GaAu₅Y₆ (space group Immm) by r²SCAN → width of hyperbolic range 0.00 eV, mean interband ε2 from 800 to 2500 nm 29
YRh3Sn2 (space group P6mm) by r²SCAN → width of hyperbolic range 0.00 eV, mean interband ε2 from 800 to 2500 nm 30
RuNiY₃ (space group Pmmn) by r²SCAN → width of hyperbolic range 0.00 eV, mean interband ε2 from 800 to 2500 nm 34
Pd₆HfMg₅ (space group Immm) by r²SCAN → width of hyperbolic range 0.00 eV, mean interband ε2 from 800 to 2500 nm 42
Ni₈LaCaB₂ (space group P6/mmm) by r²SCAN → width of hyperbolic range 0.00 eV, mean interband ε2 from 800 to 2500 nm 46
Sn₃ZnIr₂Ba₂ (space group Cm) by r²SCAN → width of hyperbolic range 0.00 eV, mean interband ε2 from 800 to 2500 nm 32
Sn₃Sb₂As (space group I4/mmm) by r2SCAN+rVV10 → width of hyperbolic range 0.00 eV, mean interband ε2 from 800 to 2500 nm 52
Ga₅Ca (space group Immm) by r²SCAN → width of hyperbolic range 0.00 eV, mean interband ε2 from 800 to 2500 nm 54
Mg₃Ca₄ (space group P6/mmm) by r²SCAN → width of hyperbolic range 0.00 eV, mean interband ε2 from 800 to 2500 nm 22
CuTc₂U (space group P4/mmm) by r²SCAN → width of hyperbolic range 0.00 eV, mean interband ε2 from 800 to 2500 nm 58
Zn₉Pd₆Ca₂ (space group P6/mmm) by r²SCAN → width of hyperbolic range 0.00 eV, mean interband ε2 from 800 to 2500 nm 31
Nb₂HfB₆ (space group P6/mmm) by r²SCAN → width of hyperbolic range 0.00 eV, mean interband ε2 from 800 to 2500 nm 33